r2SCAN predicts that tetragonal Rh₅ScY₄ in P4/mmm has an Y 4d PDOS per atom integrated over occupied states of 2.0, a barycentre of the filled part of the Y 4d band referenced to the Fermi energy of -2.59 eV, a Sc 3d PDOS per atom integrated over occupied states of 1.7, a barycentre of the filled part of the Sc 3d band referenced to the Fermi energy of -2.54 eV, a Rh 4d PDOS per atom integrated over occupied states of 8.4 and a barycentre of the filled part of the Rh 4d band referenced to the Fermi energy of -2.55 eV.
r2SCAN gives tetragonal AgCoY₂C in P4/mmm a L* (CIELAB colour) of 72, an a* coordinate in CIELAB color space of 0.00, a CIE b* of -4 and a CIE 1976 a,b chroma of 4.
r2SCAN predicts that rhombohedral Ta₃In₂S₆ in R32 has a σ_abs/V for a small spherical nanoparticle in water at λ = 400–700 nm of 8.9 μm²/μm³ and a σ_abs/V for a small spherical nanoparticle in water at λ = 700–1350 nm of 2.2 μm²/μm³.
r2SCAN predicts that CaPb in P4/mmm has a Pb 6s PDOS per atom integrated over occupied states of 1.8, a barycentre of the filled part of the Pb 6s band referenced to the Fermi energy of -8.53 eV, a Pb 6p PDOS per atom integrated over occupied states of 3.4 and a barycentre of the filled part of the Pb 6p band referenced to the Fermi energy of -1.86 eV.